{"formula": "terbium oxysulfide", "sg": "P-3m1, #164", "xc": "r²SCAN", "mass-specific isochoric heat capacity at 298 K [J g⁻¹ K⁻¹]": 0.276}
{"formula": "K2AgCaBr5", "sg": "Cmc21, #36", "xc": "r²SCAN+rVV10", "mass-specific isochoric heat capacity at 298 K [J g⁻¹ K⁻¹]": 0.350}
{"formula": "FrGeCl3", "sg": "R3m, #160", "xc": "r²SCAN+rVV10", "mass-specific isochoric heat capacity at 298 K [J g⁻¹ K⁻¹]": 0.299}
{"formula": "cesium tetrafluoromanganate(II)", "sg": "I4/mmm, #139", "xc": "r²SCAN+U", "mass-specific isochoric heat capacity at 298 K [J g⁻¹ K⁻¹]": 0.410}
{"formula": "CaNbSbO6", "sg": "P-31c", "xc": "r²SCAN", "mass-specific isochoric heat capacity at 298 K [J g⁻¹ K⁻¹]": 0.479}
{"formula": "PdAuF6", "sg": "P21/c, #14", "xc": "r²SCAN+rVV10", "mass-specific isochoric heat capacity at 298 K [J g⁻¹ K⁻¹]": 0.399}
{"formula": "SrCaTi2Ge2O10", "sg": "P21, #4", "xc": "r²SCAN", "mass-specific isochoric heat capacity at 298 K [J g⁻¹ K⁻¹]": 0.565}
{"formula": "SrAgF4", "sg": "C2/m, #12", "xc": "r²SCAN", "mass-specific isochoric heat capacity at 298 K [J g⁻¹ K⁻¹]": 0.493}